1. [V(H2PO4)(OH)(H2O)4]⁺(aq), octahedral, triplet, ligand bound by 1 phosphoryl O, protonated at phosphoryl O ×2; ligand, in any protonation state: phosphate: B3LYP-D4/C-PCM with no outer waters harmonic wavenumber of the highest-frequency mode 3812 1/cm
2. zinc-blende indium antimonide, point defect Ag(In): r²SCAN+rVV10 nearest-neighbour distance dNN of Ag (neighbour: Sb), charge 0 2.68 Å, displacement of Ag from the lattice site in charge state 0 0.08 Å, nearest-neighbour distance dNN of Ag (neighbour: Sb), charge -1 2.68 Å, displacement of Ag from the lattice site in charge state -1 0.05 Å, nearest-neighbour distance dNN of Ag (neighbour: Sb), charge -2 2.68 Å, displacement of Ag from the lattice site in charge state -2 0.04 Å
3. amorphous GeSe, reaction Ge-Ge + CH3OH → Ge-OCH3 + H-Ge of one molecule with one Ge-Ge bond, mean over 3 typical bonds: r²SCAN on r²SCAN+rVV10 geometries (remark: barely checked against measurements; a learned potential made the glass; probably about 0.2 eV too low, to judge by coupled cluster on molecules; many such bonds gave no path; at some sites the attacked bond doesn't fully break; at some sites it includes a lasting rearrangement of the glass) saddle-point energy (isolated molecule + pristine glass taken as zero) 2.41 eV
4. surface reaction H2O_ads → OH_ads + H_ads on Ru(0001) with 2.0 × 10¹⁴ cm⁻² of preadsorbed CH2CHCHCH2, supercell area of 1.02 nm²: harmonic transition-state theory on rev-vdW-DF2 (remark: this method missed its lab check on clean surfaces' barriers; any barrier to entering the layer is left out) log10(sr) at 300 °C, with sr the reactive sticking coefficient without blocking by the layer -3.1
5. orthorhombic MgZnO2 in Pmc2_1, point defect P(Mg), ordered alloy: r²SCAN with HSE06 band edges (remark: a further charge may be stable) maximum stable charge state 3 e, q_min (lowest stable charge state) 1 e
6. WSi2 in I4/mmm, P trapped at a vacancy of W, P next to 7 Si and 1 W, including the vacancy's formation, P taken from P2 gas, removed W referred to the pure element: RPBE on rescaled r²SCAN geometries (remark: not checked against measurements; vacancy energies converge slowly with the cell's size in this crystal) solution energy without ZPE correction 4.08 eV, solution energy including r2SCAN zero-point energy 4.11 eV
7. β-Si3N4(0001) with NH2 and NH coverages of 6.0 and 6.0 nm⁻², band of the twist of BH2 bonded to B and N (one mode per cell) at the reacting site after the step N-H* + B2H6 → N-B2H5* + H2, 1.5 nm² surface cell: rev-vdW-DF2 (remark: not checked against measurements; the product may have lower forms) IR band intensity per simulation cell (electric field along the surface normal) 0.8 km/mol
8. the gas-phase silylation RuCl4 + SiH2Cl2 → Ru(SiHCl2)Cl3 + HCl: ωB97M-V//ωB97X-D3(BJ) (remark: not checked against measurements; a ground state's spin is unsure; part of the path wasn't followed, so the barrier may be higher) ΔH‡ (298 K, singlet path, vs. separated reactants) 83.1 kJ/mol
9. orthorhombic hafnium disilicide in Cmcm, substrate-free layer, 3.89 nm thick, parallel to the (010) plane, 26-atomic-layer slab, both surfaces Si-terminated, unrelaxed spacing of 2.10 Å to the subsurface Hf layer, T = 300 K, transport along [100]: PBEsol + non-self-consistent spin-orbit coupling on rescaled r²SCAN geometries (remark: not checked against measurements) Sharvin conductance per unit width 16.3 G₀/nm, area-specific ballistic conductance G_bal/A 0.326 ×10¹⁵ S/m², ballistic conductance per area normalized to the bulk value 0.883, conductivity relative to bulk at the same constant relaxation time 0.725
10. an O vacancy with added H and F near the interface of Si4O5N2 on Si(001), 0.3 Å into the amorphous Si4O5N2 from interface 1: HSE06 hybrid DFT (remark: one site in one model; its depth differs with its charge; not checked against measurements) passivation reaction energy (negative if exothermic) exchanging atoms with H2 molecules and F2 molecules at a Fermi level at mid-gap of Si -4.67 eV, passivation reaction energy (negative if exothermic) from HF (Fermi level at mid-gap of Si) -1.76 eV
11. SiH2CH3/CoSi2(111) (Si-terminated) with 3.4 EtCp/nm² preadsorbed, supercell area of 1.49 nm²: r²SCAN+rVV10//rev-vdW-DF2 (remark: the same calculation in rev-vdW-DF2 missed its lab check on clean surfaces; the layer has a lower arrangement that the search missed) formation energy w.r.t. CH4(g) + SiH4(g) + H2(g) -0.33 eV
12. AlCl3* → AlCl2* + Cl* on Al/Ni-terminated NiAl(110) with 1.2 iPr-amd per nm², 1.64 nm² cell, iPr-amd: N,N'-diisopropylacetamidinate: optB88-vdW//rev-vdW-DF2 (remark: the same calculation in rev-vdW-DF2 missed its lab check on clean surfaces' barriers; the barrier may be too high, as the path starts above the reactants' lowest state) Ea from the adsorbed reactant 0.42 eV, transition-state energy relative to the gas-phase reactant -1.19 eV
13. the reaction Ta(NH3)Cp(CO)3* → TaCp(CO)3* + NH3* on N-terminated ε-TaN(10-11): rev-vdW-DF2 (remark: this method puts whole depositions too far uphill) reaction energy relative to isolated adsorbed species, without coadsorbate interactions -1.46 eV
14. amorphous Al2O3 with an areal fluorine density of 7.2 atoms/nm², etch step *AlF2 + *O + HF(g) + H2O(g) → *AlF2-F + *O-H + H2O(g), where F is shared with Al (HF splitting its H-F bond over AlF2 and O, with H2O as the proton's relay), starting bonds around the site's Al atom, in Å: r(Al–F) = 1.65 and 1.72, r(Al–O) = 1.79 and 1.82, lateral cell area 1.11 nm²: HSE06-D3(BJ)//r²SCAN+rVV10 (remark: not checked against measurements; a higher saddle may lie on the way; one patch of a glass that a learned potential made; one site of one small amorphous model; other bonds change too; the barrier may be largely the molecule's release from another site; the molecule first splits at other atoms; the saddle covers only a later part of the step; the saddle covers only part of the step; the surface is metastable, as it has a lower form) Ea,rev (from an intermediate) 0.49 eV
15. hexagonal germanium dioxide, (Al(Ge)–H(i)) defect complex, charge +1, spin 1/2, about C1 symmetry, nucleus: Ge with 4 O at 1.73 to 1.75 Å, 4.02 Å from the atom with the most spin: r²SCAN on HSE06 geometries (remark: HSE06, which gave the structure, may spread the hole too far) nuclear quadrupole coupling constant CQ of ⁷³Ge 10.4 MHz, Voronoi spin population of the atom -0.002 electrons
16. OC(O)CHC(O)O* + O* → OC(O)CC(O)O* + OH* step on the (111) surface of Pt: non-spin-polarized r²SCAN+rVV10//rev-vdW-DF2 (remark: the same calculation in rev-vdW-DF2 missed its lab check; these minima needn't be the lowest) Ea (forward, from the last local minimum before the TS) 1.084 eV, reverse barrier from the local minimum just after the transition state 1.404 eV
17. Zr at the Mo(110)/TiN(111) coincidence interface with N-terminated TiN, solute coverage 1 atom per 0.98 nm², 14:13 coincidence cell, 0.8° rotation, TiN strained 0.2% and -2.7%: DFT (PBEsol) (remark: the same calculation in r2SCAN missed its lab check; an idealized interface, with no sites tried inside the TiN; the fracture surfaces are metastable) Rice-Wang change in work of separation per solute atom, solute on the TiN fracture surface (negative if embrittling) -3.46 eV
18. the reaction MoH2Cp2* + O* → MoH2(cyclo[CCHCHCHCH])(Cp)* + OH* on Mo(110) precovered with 11.4 O per nm², 1.75 nm² cell: harmonic transition-state theory on r²SCAN+rVV10//rev-vdW-DF2 (remark: the same calculation in rev-vdW-DF2 missed its lab check on clean surfaces' barriers; an adsorbate's ring lies on the surface, and has nearly left its metal; the layer rearranges into a lower form than its reference; the layer has a lower arrangement that the search missed; the barrier may be far too high, as the path may not begin at the reactant's lowest pose; the layer rearranges into a higher form than its reference, and a lower one may exist; may be too fast, as any rise to the separated fragments isn't counted) base-10 logarithm of the per-site forward rate constant in s⁻¹ at 200 °C and unit coverages -4.2, base-10 logarithm of the per-site forward rate constant in s⁻¹ at 300 °C and unit coverages -1.1, base-10 logarithm of the per-site forward rate constant in s⁻¹ at 400 °C and unit coverages 1.2
19. baddeleyite-type hafnium oxide, point defect Br(O), charge 0, spin 1/2, on the O site with 3 Hf at a mean 2.08 Å, about C1 symmetry, nucleus: Br with 3 Hf at 2.49 to 2.68 Å and 4 O at 2.60 to 2.84 Å, part of the defect, 2.49 Å from the atom with the most spin: HSE06 hybrid DFT e²qQ/h of ⁷⁹Br -85.4 MHz, electric field gradient asymmetry parameter 0.75, Voronoi spin population of the atom 0.014 electrons, spin-up minus spin-down p occupation in the atom's PAW sphere -0.004 electrons, atomic d spin population ρd (PAW sphere) 0.004 electrons
20. diamond-cubic Ge in Fd-3m, P on Ge's site next to P on Ge's site, net spin 0 μB at charge +2 and 1 μB at charge +1: r2SCAN meta-GGA (remark: the pair isn't bound at some charges; one charge would lose its carrier to a band; this method missed its lab check) (+/2+) double donor level above the valence band -0.01 eV, (+/2+) double donor level below the conduction band 0.45 eV
21. amorphous Ga-Zn oxide (Ga:Zn = 1:1), Ga atom (neighbours O at 1.83, 1.89 and 1.90 Å; H at 1.62 Å; nearest metal Zn at 2.85 Å; 1.62 Å from the defect) at an O vacancy holding one H (charge +1; as H on metal; the missing O was bonded to 2 Ga and 2 Zn; nearest metals Ga at 1.8 Å, Ga at 2.1 Å, Zn at 2.4 Å, Zn at 2.4 Å and Zn at 3.5 Å): LAK ΔSCF on r²SCAN geometries (remark: not checked against measurements; a learned potential made the glass; without the cell's charged background, about 0.2 eV higher per unit of positive charge) Ga 2p core-level binding energy shift relative to the Ga average in the defect-free film 0.22 eV
22. Q³ α-cristobalite SiO2(101) surface (4.9 SiOH nm⁻²), band of the bend of OH bonded to Si (the higher in wavenumber of 2 such; one mode per cell) at the reacting site after the step B-O-H* + HfCl4 → B-O-HfCl3* + HCl (earlier: BCl3 binds at O-H and loses Cl as HCl, then H2O replaces the grafted group's Cl with OH, releasing HCl (twice)), 1.6 nm² surface cell: r²SCAN+rVV10 (remark: such values missed their lab check in r2SCAN+rVV10; the product may have lower forms) harmonic wavenumber 1057 1/cm, harmonic wavenumber after deuteration (H → D) 784 1/cm
23. B-doped silica glass with B/Si = 4/15 (simulated as Si30B8O72), reaction B-O + HCl → B-Cl + H-O of one molecule with one B-O bond, at a representative 1.36 Å B–O bond, attacked B coordinated by 3 O, leaving O by 1 B and 1 Si, B–O–Si angle 149°: rev-vdW-DF2 on r²SCAN+rVV10 geometries (remark: the same calculation in r2SCAN+rVV10 missed its lab check on reaction energies; the glass is a bond-switching model; the attacked bond doesn't fully break) ΔE_rxn (vs. free molecule + empty glass, negative = favourable) 0.53 eV
24. Al3Ti in I4/mmm, free-standing 2.88 nm thick (101) film, D022 structure, 33 atomic layers, both faces Al-terminated and cut 0.87 Å above the next Al layer: PBEsol on rescaled r²SCAN geometries (remark: this method missed its lab check on elements' work functions) WF 4.04 eV